crystal, symmetry, theory, formation enthalpy [eV/atom]
NbP, I41md, DFT (r2SCAN), -1.11
IrSbSe4, C2/m, r²SCAN+rVV10, -0.36
Ba3ZnPtO6, R-3c, DFT (r2SCAN), -2.17
Sc3MoO7, C222_1, r²SCAN+U, -3.26
BaY2PtO5, P4/mbm, DFT (r2SCAN), -2.96
BiFeIn2O6, R3, r²SCAN+U, -1.64
Ca6GeO8, Fm-3m, DFT (r2SCAN), -2.95
LiBeAs, P4/nmm, DFT (r2SCAN), -0.58
Sc11Nb3O24, P1, DFT (r2SCAN), -3.61
Cu2InF6, Pnnm, DFT (r2SCAN), -2.08
thallium tetrafluoroaluminate (TlAlF4), C2/c, DFT (r2SCAN), -3.26
calcium squarate (CaC4O4), I4_1/amd, DFT (r2SCAN), -1.23